{"formula": "InGa5Sb6", "sg": "P-4m2", "case": "Hg_Ga defect (site 3 of 3), substituted fraction x = 1/10", "xc": "HSE06", "remark": "doubtful: it includes the strain energy of another functional's geometry", "substitution energy [eV]": 1.07}
{"formula": "Co4In4Sn2BiSb", "sg": "Pm", "xc": "PET-OMat-S (machine-learned potential)", "shear sound speed (polycrystalline) [km s⁻¹]": 1.960, "Debye temperature from elastic constants [K]": 239.2}
{"formula": "SrCaAuP", "sg": "Cm", "xc": "PET-OMat-S (machine-learned potential)", "atomic volume [Å³ per atom]": 30.0}
{"formula": "TiTa (001) surface", "sg": "P4/nmm", "case": "film 12.9 angstroms in thickness", "xc": "r2SCAN+rVV10", "density of states within about 0.2 eV of the Fermi energy [states/eV per atom]": 1.550}
{"formula": "scheelite-type CaMoO4", "sg": "I41/a", "case": "Ti substituting for Ca, 1 in 4", "xc": "r2SCAN", "lattice parameter a [Å]": 5.152, "cell parameter along the c axis [Å]": 11.07, "average distance from the dopant site to its 8 nearest neighbors [Å]": 2.274, "per-atom volume change ΔV/V_0 [%]": -5.903}
{"formula": "Pd5AgAu2", "sg": "Cmmm", "xc": "rVV10", "remark": "doubtful: it includes the strain energy of another functional's geometry", "ΔH_mix relative to Pd5Ag3 (Cmmm) and Pd5Au3 (Cmmm) [meV per atom]": -10.22}
{"formula": "Ti2Ni", "sg": "Fd-3m", "case": "In_Ti defect (6-fold site), substituted fraction x = 1/16", "xc": "LDA (VWN)", "density of states within about 0.4 eV of the Fermi energy [states/eV per atom]": 1.406}
{"formula": "PdBiS", "sg": "P213", "xc": "HSE06", "density of states within about 0.4 eV of the Fermi energy [states/eV per atom]": 0.319}
{"formula": "NbRuGe", "sg": "P-6m2", "xc": "PBEsol", "E_f [eV/atom]": -0.43}
{"formula": "Ti2CoIn", "sg": "C2/m", "xc": "PBEsol", "computed bandgap [eV]": 0.00}
{"formula": "Mg10Zn3Ga3", "sg": "P-62m", "xc": "vdW-DF3-opt2", "density of states within about 0.4 eV of the Fermi energy [states/eV per atom]": 0.359}
{"formula": "ZrCu2Zn", "sg": "Fm-3m", "case": "V_Zr^× defect, 32 atoms per supercell, pure elements as reference", "xc": "PBEsol", "energy of formation [eV]": 1.91}
{"formula": "SbSe2", "sg": "C2/m", "case": "two-dimensional (2D) nanosheet, 2 ML", "xc": "HSE06+D3", "mean nearest-neighbour distance [Å]": 2.492, "thickness d from the bottommost to the topmost atom [Å]": 8.428, "mean interlayer distance [Å]": 5.316}
{"formula": "Cs2Cd2OSe2 (010) surface", "sg": "C2/m", "case": "film 8.7 angstroms in thickness", "xc": "r2SCAN", "surface energy per unit area [J/m²]": 0.40}
{"formula": "Pb2Sn4TeSSe4", "sg": "Cmmm", "xc": "PBEsol", "remark": "doubtful: the cell and its end members may not have kept one structure", "ΔH_mix relative to PbSn2SSe2 (I4/mmm) and PbSn2TeSe2 (I4/mmm) [meV per atom]": 12.44}
{"formula": "VSe2", "sg": "P63/mmc", "case": "v_V^× defect (site 1 of 2), supercell of 36 atoms, under vanadium-rich conditions", "xc": "SevenNet-0 (machine-learned potential)", "remark": "doubtful: it includes the strain energy of another functional's geometry", "energy of formation [eV]": 2.87}
{"formula": "V2CoNi2Si4", "sg": "P3m1", "xc": "PBEsol", "density of states within about 0.2 eV of the Fermi energy [states/eV per atom]": 0.585, "spin polarization ratio near the Fermi energy [%]": 53.24, "Voigt–Reuss–Hill shear modulus [GPa]": 66.90, "Hill Young's modulus E_H [GPa]": 178.4, "elastic constant C11 [GPa]": 257.6, "elastic constant C12 [GPa]": 145.2}
{"formula": "InGaAl3Sb5", "sg": "Imm2", "xc": "r2SCAN", "computed smallest direct gap [eV]": 0.963}
{"formula": "La2Rh4AgAs3", "sg": "C222", "case": "Pd_Rh defect (site 2 of 3), substituted fraction x = 1/12", "xc": "PBEsol", "density of states within about 0.4 eV of the Fermi energy [states/eV per atom]": 0.584}
{"formula": "RuRh5Al6", "sg": "Immm", "case": "Ga_Al defect (next to 6 Rh and 2 Ru), substituted fraction x = 1/12", "xc": "r2SCAN", "density of states within about 0.4 eV of the Fermi energy [states/eV per atom]": 0.167}
{"formula": "Mg4Sn3Ge3O16", "sg": "P3m1", "case": "V_O^× defect (next to 3 Ge and 1 Mg), 26 atoms per supercell, pure elements as reference", "xc": "r2SCAN", "energy of formation [eV]": 5.29}
{"formula": "Ti3Fe2Ga", "sg": "P4/mmm", "xc": "PBEsol", "density of states within about 0.2 eV of the Fermi energy [states/eV per atom]": 0.702}
{"formula": "Y3Ru2Au", "sg": "P4/mmm", "xc": "rev-vdW-DF2", "computed bandgap [eV]": 0.00}
{"formula": "Sr3Pd3GaSn2", "sg": "Amm2", "xc": "r2SCAN+SOC", "remark": "doubtful: it includes the strain energy of another functional's geometry", "ΔH_mix relative to SrPdGa (P-62m) and SrPdSn (P-62m) [meV per atom]": 3.384}
{"formula": "SiBiTe3", "case": "Si_Bi^× defect in a sheet, 30-site supercell", "xc": "HSE06", "E_vac − E_CBM [eV]": 4.94}
{"formula": "CoFCl", "sg": "P21/m", "case": "two-dimensional (2D) nanosheet, 1 layer thick", "xc": "HSE06", "computed bandgap [eV]": 4.40}
{"formula": "VIr2Al8 (001) surface", "sg": "Immm", "case": "film 5.5 angstroms in thickness", "xc": "PBEsol", "density of states within about 0.2 eV of the Fermi energy [states/eV per atom]": 0.663}
{"formula": "Mg3Y2", "sg": "P4/mmm", "xc": "PET-MAD-S 1.6 (machine-learned potential)", "atomic volume [Å³ per atom]": 26.9}
{"formula": "Mo3VSe8", "sg": "Pmm2", "case": "v_Se^× defect (site 2 of 4), 24-site supercell", "xc": "rMS-RPBEl", "remark": "doubtful: the cells may be in different spin or electronic states, so their differences needn't come from the stated change", "density of states within about 0.4 eV of the Fermi energy [states/eV per atom]": 0.242}
{"formula": "Zr2RuPd", "sg": "P4/mmm", "xc": "LDA", "density of states within about 0.4 eV of the Fermi energy [states/eV per atom]": 0.876}
{"formula": "BaLaF5", "sg": "C2/c", "case": "V_F^× defect (3-fold site), 28 atoms per supercell, pure elements as reference", "xc": "r2SCAN", "energy of formation [eV]": 6.67}
{"formula": "Ti2Se3 (10-11) surface", "sg": "R-3c", "case": "film 7.8 angstroms in thickness", "xc": "MACE-MPA-0 (machine-learned potential)", "surface energy per unit area [J/m²]": 0.70}